Computed values

Task: estimate the MACE-MPA-0 (machine-learned potential) result for Cr4GeC2As (space group P-6m2).
Answer: G_VRH 52.45 GPa, isotropic Young's modulus in the Voigt–Reuss–Hill (VRH) scheme 141.3 GPa, C11 245.7 GPa, C12 100.6 GPa, C13 113.7 GPa and C33 242.8 GPa

Task: estimate the SevenNet-l3i5 (machine-learned potential) result for Ba2SbBr (space group R-3m).
Answer: G_VRH 9.50 GPa, isotropic Young's modulus in the Voigt–Reuss–Hill (VRH) scheme 25.64 GPa, C11 40.63 GPa, C12 20.08 GPa, C13 24.50 GPa and C33 36.45 GPa

Q: What does PET-MAD-S 1.6 (machine-learned potential) give for WTi2C2 (space group P4/mbm)?
A: The G_VRH is 158.3 GPa, the isotropic Young's modulus in the Voigt–Reuss–Hill (VRH) scheme is 387.5 GPa, the C11 is 525.4 GPa, the C12 is 126.7 GPa, the C13 is 103.9 GPa and the C33 is 407.8 GPa.

Task: estimate the MACE-MPA-0 (machine-learned potential) result for Au2Ti (space group P6/mmm).
Answer: G_VRH 36.40 GPa, isotropic Young's modulus in the Voigt–Reuss–Hill (VRH) scheme 100.7 GPa, C11 247.6 GPa, C12 173.6 GPa, C13 59.41 GPa and C33 239.3 GPa

Task: estimate the PET-OMat-S (machine-learned potential) result for ordered NbFeRuAl0.75Ga0.25 (space group P-43m).
Answer: G_VRH 108.3 GPa, isotropic Young's modulus in the Voigt–Reuss–Hill (VRH) scheme 278.6 GPa, C11 366.8 GPa, C12 143.1 GPa, C44 105.9 GPa and Hill-averaged Poisson ratio 0.287

Task: estimate the Stillinger-Weber (force field) result for Cd2HgSSe2 (space group Cmc21).
Answer: G_VRH 29.13 GPa, isotropic Young's modulus in the Voigt–Reuss–Hill (VRH) scheme 74.61 GPa, Hill-averaged Poisson ratio 0.280, longitudinal wave speed cL in a polycrystal 3.877 km s⁻¹, transverse elastic wave velocity in the polycrystal 2.142 km s⁻¹ and ΘD (elastic) 237.4 K

Q: What does PET-OMat-S (machine-learned potential) give for Ga4Fe5Mn (space group P4/mmm)?
A: The G_VRH is 60.97 GPa, the isotropic Young's modulus in the Voigt–Reuss–Hill (VRH) scheme is 163.3 GPa, the C11 is 204.3 GPa, the C12 is 157.4 GPa, the C13 is 150.8 GPa and the C33 is 198.0 GPa.

Task: estimate the MACE-MPA-0 (machine-learned potential) result for Al5TaTi4 (space group P4/mmm).
Answer: G_VRH 70.25 GPa, isotropic Young's modulus in the Voigt–Reuss–Hill (VRH) scheme 179.8 GPa, C11 251.8 GPa, C12 56.37 GPa, C13 106.2 GPa and C33 184.8 GPa

Task: estimate the r2SCAN meta-GGA result for Na2AgCl3 (space group P-3m1).
Answer: G_VRH 13.42 GPa, isotropic Young's modulus in the Voigt–Reuss–Hill (VRH) scheme 35.62 GPa, C11 52.74 GPa, C12 23.96 GPa and C13 27.00 GPa

Task: estimate the AM05 result for AlLiSe2 (space group I-42d).
Answer: G_VRH 17.00 GPa, isotropic Young's modulus in the Voigt–Reuss–Hill (VRH) scheme 44.26 GPa, C11 53.80 GPa, C12 23.71 GPa and C13 32.80 GPa

Task: estimate the DFT (PBEsol) result for TiCaCl6 (space group R-3).
Answer: G_VRH 12.30 GPa, isotropic Young's modulus in the Voigt–Reuss–Hill (VRH) scheme 30.27 GPa, C11 32.99 GPa, C12 5.20 GPa and C13 14.31 GPa

Task: estimate the PET-OMAD-S+D3(BJ) (machine-learned potential) result for ordered TiNBr0.5I0.5 (space group Pmm2).
Answer: G_VRH 42.65 GPa, isotropic Young's modulus in the Voigt–Reuss–Hill (VRH) scheme 103.7 GPa and Hill-averaged Poisson ratio 0.216

Q: What does PET-MAD-S 1.6 (machine-learned potential) give for BeHgGe2P4 (space group Ama2)?
A: The G_VRH is 44.57 GPa, the isotropic Young's modulus in the Voigt–Reuss–Hill (VRH) scheme is 111.7 GPa, the maximum zone-centre phonon frequency ω_max of the modelled cell is 576.4 cm-1, the energy difference ΔE with respect to the I-4 ordered configuration is 22.49 meV atom⁻¹, the Hill-averaged Poisson ratio is 0.253 and the longitudinal wave speed cL in a polycrystal is 5.198 km s⁻¹.

Task: estimate the PET-OMAD-S (machine-learned potential) result for ordered Cs0.5Rb1.5CuSn (space group Pm).
Answer: G_VRH 6.16 GPa, isotropic Young's modulus in the Voigt–Reuss–Hill (VRH) scheme 15.95 GPa, Hill-averaged Poisson ratio 0.295, longitudinal wave speed cL in a polycrystal 2.279 km s⁻¹, transverse elastic wave velocity in the polycrystal 1.229 km s⁻¹ and ΘD (elastic) 121.1 K

Q: What does SevenNet-0 (machine-learned potential) give for PdCaSi2Ge (space group I4mm)?
A: The G_VRH is 7.91 GPa, the isotropic Young's modulus in the Voigt–Reuss–Hill (VRH) scheme is 22.91 GPa, the C11 is 83.45 GPa, the C12 is 58.51 GPa, the C13 is 74.15 GPa and the C33 is 121.1 GPa.

Task: estimate the MACE-MPA-0 (machine-learned potential) result for AgRu8 (space group I4/mmm).
Answer: G_VRH 133.7 GPa, isotropic Young's modulus in the Voigt–Reuss–Hill (VRH) scheme 337.5 GPa, C11 393.6 GPa, C12 137.7 GPa, C13 168.3 GPa and C33 393.0 GPa

Task: estimate the DFT (PBEsol) result for H4MnSb3NS6 (space group R3).
Answer: G_VRH 14.33 GPa, isotropic Young's modulus in the Voigt–Reuss–Hill (VRH) scheme 35.31 GPa, C11 51.82 GPa, C12 19.63 GPa, C13 8.95 GPa and C33 30.21 GPa

Task: estimate the PET-MAD-S 1.6 (machine-learned potential) result for MoTa3C4 (space group R-3m).
Answer: G_VRH 140.1 GPa, isotropic Young's modulus in the Voigt–Reuss–Hill (VRH) scheme 357.3 GPa, C11 442.4 GPa, C12 154.8 GPa, C13 201.3 GPa and C33 383.1 GPa

Q: What does DFT-LDA give for ZnPo (space group P6_3mc)?
A: The G_VRH is 14.92 GPa, the isotropic Young's modulus in the Voigt–Reuss–Hill (VRH) scheme is 40.40 GPa, the energy difference ΔE with respect to the zincblende phase is 10.26 meV atom⁻¹, the Hill-averaged Poisson ratio is 0.354, the longitudinal wave speed cL in a polycrystal is 2.989 km s⁻¹ and the transverse elastic wave velocity in the polycrystal is 1.420 km s⁻¹.

Task: estimate the PET-OMAD-S (machine-learned potential) result for Zn2BeSSe2 (space group Imm2).
Answer: G_VRH 35.39 GPa, isotropic Young's modulus in the Voigt–Reuss–Hill (VRH) scheme 91.10 GPa, Hill-averaged Poisson ratio 0.287, longitudinal wave speed cL in a polycrystal 5.021 km s⁻¹, transverse elastic wave velocity in the polycrystal 2.744 km s⁻¹ and ΘD (elastic) 338.9 K

Task: estimate the PET-OMat-S (machine-learned potential) result for AlNaSTe (space group I2_12_12_1).
Answer: G_VRH 11.78 GPa, isotropic Young's modulus in the Voigt–Reuss–Hill (VRH) scheme 30.59 GPa, Hill-averaged Poisson ratio 0.299, longitudinal wave speed cL in a polycrystal 3.644 km s⁻¹, transverse elastic wave velocity in the polycrystal 1.952 km s⁻¹ and ΘD (elastic) 213.3 K

Q: What does SevenNet-0 (machine-learned potential) give for Ni2PtRu3 (space group Cmmm)?
A: The G_VRH is 42.47 GPa, the isotropic Young's modulus in the Voigt–Reuss–Hill (VRH) scheme is 120.1 GPa, the Hill-averaged Poisson ratio is 0.414, the longitudinal wave speed cL in a polycrystal is 4.736 km s⁻¹, the transverse elastic wave velocity in the polycrystal is 1.818 km s⁻¹ and the ΘD (elastic) is 259.3 K.

Task: estimate the PET-OMat-S (machine-learned potential) result for NiZnAs (space group P4/nmm).
Answer: G_VRH 41.10 GPa, isotropic Young's modulus in the Voigt–Reuss–Hill (VRH) scheme 108.8 GPa, total energy with respect to the F-43m structure 6.40 meV atom⁻¹, Hill-averaged Poisson ratio 0.323, longitudinal wave speed cL in a polycrystal 4.593 km s⁻¹ and transverse elastic wave velocity in the polycrystal 2.347 km s⁻¹

Task: estimate the EAM (force field) result for Au6PdTi (space group C2/m).
Answer: G_VRH 28.71 GPa, isotropic Young's modulus in the Voigt–Reuss–Hill (VRH) scheme 81.18 GPa, Hill-averaged Poisson ratio 0.414, longitudinal wave speed cL in a polycrystal 3.458 km s⁻¹, transverse elastic wave velocity in the polycrystal 1.325 km s⁻¹ and ΘD (elastic) 174.1 K

Q: What does PET-MAD-S 1.6 (machine-learned potential) give for B6P3AsSb2 (space group P3m1)?
A: The G_VRH is 116.0 GPa, the isotropic Young's modulus in the Voigt–Reuss–Hill (VRH) scheme is 272.8 GPa, the C11 is 305.2 GPa, the C12 is 66.97 GPa, the C13 is 42.01 GPa and the C33 is 350.6 GPa.

Q: What does PET-OMat-S (machine-learned potential) give for BiIn3Ni2 (space group Fmm2)?
A: The G_VRH is 27.66 GPa, the isotropic Young's modulus in the Voigt–Reuss–Hill (VRH) scheme is 73.61 GPa, the Hill-averaged Poisson ratio is 0.331, the longitudinal wave speed cL in a polycrystal is 3.414 km s⁻¹, the transverse elastic wave velocity in the polycrystal is 1.718 km s⁻¹ and the ΘD (elastic) is 212.0 K.

Q: What does PET-OMat-S (machine-learned potential) give for Ag3BrI2 (space group Imm2)?
A: The G_VRH is 5.34 GPa, the isotropic Young's modulus in the Voigt–Reuss–Hill (VRH) scheme is 15.02 GPa, the Hill-averaged Poisson ratio is 0.405, the longitudinal wave speed cL in a polycrystal is 2.531 km s⁻¹, the transverse elastic wave velocity in the polycrystal is 1.010 km s⁻¹ and the ΘD (elastic) is 104.4 K.

Q: What does PET-MAD-S 1.6+D3(BJ) (machine-learned potential) give for RbPbAs (space group P63mc)?
A: The G_VRH is 14.07 GPa, the isotropic Young's modulus in the Voigt–Reuss–Hill (VRH) scheme is 35.44 GPa, the C11 is 40.80 GPa, the C12 is 17.54 GPa, the C13 is 16.17 GPa and the C33 is 40.07 GPa.

Task: estimate the SevenNet-l3i5 (machine-learned potential) result for D03 GaFe3.
Answer: G_VRH 36.04 GPa, isotropic Young's modulus in the Voigt–Reuss–Hill (VRH) scheme 99.66 GPa, C11 151.8 GPa, C12 136.4 GPa, C44 86.73 GPa and Hill-averaged Poisson ratio 0.383

Q: What does PET-MAD-S 1.6 (machine-learned potential) give for LaIrCu (space group Imma)?
A: The G_VRH is 30.48 GPa, the isotropic Young's modulus in the Voigt–Reuss–Hill (VRH) scheme is 84.68 GPa, the Hill-averaged Poisson ratio is 0.389, the longitudinal wave speed cL in a polycrystal is 3.738 km s⁻¹, the transverse elastic wave velocity in the polycrystal is 1.593 km s⁻¹ and the ΘD (elastic) is 203.8 K.

Task: estimate the MACE-MPA-0 (machine-learned potential) result for Pd8Tl (space group I4/mmm).
Answer: G_VRH 40.31 GPa, isotropic Young's modulus in the Voigt–Reuss–Hill (VRH) scheme 110.0 GPa, C11 206.6 GPa, C12 82.55 GPa, C13 119.7 GPa and C33 163.8 GPa

Q: What does PET-OMat-S (machine-learned potential) give for In2AgAuNi (space group P3m1)?
A: The G_VRH is 19.11 GPa, the isotropic Young's modulus in the Voigt–Reuss–Hill (VRH) scheme is 53.34 GPa, the C11 is 108.2 GPa, the C12 is 84.02 GPa, the C13 is 58.23 GPa and the C33 is 151.9 GPa.